DFT-r2SCAN gives Ba3Ir(CN)3 (P63/m) an average Bader volume of Ba of 27.9 Å³, an average Bader volume of Ir of 31.6 Å³, an average Bader volume of C of 10.4 Å³ and an average Bader volume of N of 20.6 Å³. DFT-r2SCAN gives SrCdF4 (I41/a) a ΔEf of -3.35 eV per atom. DFT-HSE06 predicts that C7H12Li2O11S (P-1) has a calculated minimum direct band gap of 3.77 eV and a calculated electronic band gap Eg with SOC included of 3.74 eV. DFT-r2SCAN gives Au2BaGeS4 (C222_1) a closest Ge–S contact distance of 2.25 Å, a closest Au–S contact distance of 2.32 Å and a closest Ba–S contact distance of 3.24 Å. DFT-r2SCAN gives Pd9SrAs2 (I4_1/amd) a ΔEf of -0.40 eV per atom. DFT-r2SCAN predicts that delta-tungsten trioxide has an elastic constant C11 of 135 GPa, an elastic constant C12 of 30.8 GPa, an elastic constant C13 of 18.2 GPa, an elastic constant C22 of 76.5 GPa, an elastic constant C23 of 30.5 GPa and an elastic constant C33 of 94.1 GPa. r²SCAN+rVV10 predicts that C14H9LaN2O10 (P-1) has an average Bader volume of N of 13.2 Å³, an average Bader volume of H of 3.3 Å³, an average Bader volume of La of 18.0 Å³, an average Bader volume of C of 7.8 Å³ and an average Bader volume of O of 16.3 Å³. DFT-r2SCAN predicts that Tl2SrV2O7 (R32) has an electron band mass of 6.20 m₀. r²SCAN+U shifted to the HSE06 gap predicts that ULaBa2O6 (R-3) has a direct-transition absorption onset at α = 1 × 10⁴ cm⁻¹ of 5.43 eV, a calculated optical absorption onset relative to Eg of 1.48 eV, a direct-transition absorption onset at α = 10 × 10⁴ cm⁻¹ of 5.71 eV, a direct contribution to the absorption coefficient at 589 nm of 0.00 per μm and an ideal solar cell efficiency for a 0.5 μm thick absorber with direct absorption only of 0.0 %. DFT-r2SCAN predicts that AuSc4C2S (P-6m2) has an electric field gradient (EFG) Vzz at carbon nuclei of 0.56 ×10²¹ V/m², an EFG asymmetry (C) of 0.00, an electric field gradient (EFG) Vzz at sulfur nuclei of 2.21 ×10²¹ V/m², an EFG asymmetry (S) of 0.00, an absolute value of the nuclear quadrupole coupling constant of sulfur of 3.70 MHz and a maximum sulfur nuclear quadrupole resonance (NQR) frequency of 1.85 MHz. DFT-r2SCAN predicts that La2Pd6Si (P-3m1) has an average imaginary part of the interband relative permittivity (800–2500 nm) of 24. r²SCAN+rVV10 gives PuIF (P4/nmm) a DOS at the Fermi level of 0.71 per eV per atom.